Computed values

Q: What does DFT-r2SCAN give for Ta11Cr (space group Cmmm, No. 65)?
A: The lattice constant a is 4.634 Å, the lattice constant b is 13.88 Å, the lattice constant c is 6.559 Å, the density is 16.08 g/cm³, the mean distance to the nearest neighbour is 2.788 Å and the shortest distance from Cr to its first shell of neighbours is 2.742 Å.